First-principles data

With HSE06, we obtain for an O vacancy near the interface of amorphous HfO2 on amorphous In2O3 (1.6 Å into the amorphous In2O3 from interface 2, at a site bonded to 4 In) (remark: one site in one model; one charge is only metastable; a nearby site is lower; a lower state of another sort isn't counted; not converged with the cell's size; a lower structure may be missing; this method missed its lab check) a trap energy ET − EV for the +2/0 transition, with respect to the a-In₂O₃ valence band of 3.09 eV, a trap level (+2/0) below EC of a-In₂O₃ of -1.05 eV, a trap energy ET − EV for the +2/0 transition, with respect to the a-HfO₂ valence band of 3.11 eV and a trap level (+2/0) below EC of a-HfO₂ of 2.44 eV.